First-principles data

Crystal	Symmetry	Case	Method	Remark	Result
Li2TaNbO6	R3	-	vdW-DF-C09	-	cell volume per atom 10.6 Å3/atom
wurtzite CdS	-	-	r2SCAN meta-GGA	-	min. optical phonon freq. at Γ (imag. as negative) 42.72 1/cm
La2O3	P6/mmm	-2% biaxial strain in the (0001) plane	r2SCAN meta-GGA	-	strain energy per atom 10.57 meV/atom; ⟨σ_∥⟩ (tension positive) -3.571 GPa
Si2GeO6	C222	-1.6% biaxial strain in the (001) plane	DFT (PBEsol)	-	cell volume per atom 14.5 Å3/atom
TaSi5C6	P3m1, No. 156	-	MACE-MPA-0 (machine-learned potential)	-	E_form -0.16 eV/atom
In8Te2Se5S	-	2D sheet	DFT (PBEsol)	-	lattice parameter along the a axis 4.058 Å; b-axis length 14.00 Å; average nearest-neighbor distance 2.644 Å; height difference Δz between the highest and lowest atoms 5.688 Å; shortest bond length from S to its first coordination sphere 2.525 Å; longest S–X distance (X = first-shell neighbor) 2.551 Å
KLiTa2Se6	R3	-	DFT (PBEsol)	doubtful: the gap is so narrow that the bands may be inverted	conduction-band effective mass 0.37 m_e
TiSiO4	F-43m, No. 216	-	DFT-LDA	-	isotropic shear modulus μ (Hill approximation) 25.59 GPa; polycrystalline Young's modulus (Hill) 71.75 GPa; stiffness matrix element C11 144.7 GPa; stiffness matrix element C12 110.8 GPa; stiffness matrix element C44 33.69 GPa
MoWTa2C4	Amm2, No. 38	-3% equibiaxial strain in (010)	DFT (PBEsol)	-	electronic density of states near the Fermi level (within about 0.2 eV) 0.590 states/eV per atom; strain energy per atom 48.78 meV/atom; ⟨σ_∥⟩ (tension positive) -25.37 GPa
InGa3O6	Cm, No. 8	2.5 GPa	DFT (PBE)	-	lattice parameter along the a axis 12.68 Å; b-axis length 3.159 Å; lattice parameter c 5.977 Å; ρ 5.981 g/cm^3; average nearest-neighbor distance 1.901 Å; shortest bond length from In to its first coordination sphere 2.115 Å
NiW	P4/mmm, No. 123	-2.4% equibiaxial strain in (001)	DFT (PBEsol)	-	lattice parameter along the a axis 2.588 Å; lattice parameter c 3.808 Å; ρ 15.79 g/cm^3; average nearest-neighbor distance 2.588 Å; shortest bond length from W to its first coordination sphere 2.588 Å; longest W–X distance (X = first-shell neighbor) 2.641 Å
Ga2AlSb3	P3m1, No. 156	-	MACE-MPA-0 (machine-learned potential)	-	stiffness matrix element C44 22.11 GPa; ν_VRH 0.284; empirically estimated Vickers hardness 3.858 GPa; isotropic aggregate V_P 4.144 km s⁻¹; shear sound speed (polycrystalline) 2.276 km s⁻¹; Debye temperature from elastic wave velocities 243.5 K